Calculated properties

[GFN1-xTB (tight binding)] In3Ga4AlP8 (space group Pm), +2.25% shear strain between [100] and [010]: strain energy per atom = 0.867 meV per atom, shear stress component = 0.531 GPa
[MACE-MPA-0 (machine-learned potential)] PuGe2 (space group C2/c), uniaxially strained by +2.25% along [001], zero transverse strain: strain energy per atom = 3.485 meV per atom, uniaxial tensile stress (negative in compression) = 2.073 GPa
[PET-OMat-S (machine-learned potential)] caesium lead bromide (space group Cmcm), uniaxially strained by -2% along [100]: strain energy per atom = 1.093 meV per atom, uniaxial tensile stress (negative in compression) = -0.428 GPa
[r2SCAN meta-GGA] tin(IV) oxide (space group Fd-3m), strained +1.5% in shear between [110] and [001]: strain energy per atom = 0.810 meV per atom, shear stress component = 1.161 GPa